## Mo4SSe6Te (space group Pm), neutral Mo vacancy (site 3 of 4), 24-atom cell, from the pure elements
HSE06+D3(BJ) results
remark: doubtful: it includes the strain energy of another functional's geometry
formation enthalpy: 5.3 eV

## Ti5GeSi2 (space group Ama2), neutral Si interstitial, 32-atom cell, from the pure elements
PET-OMat-S (machine-learned potential) results
formation enthalpy: -0.5 eV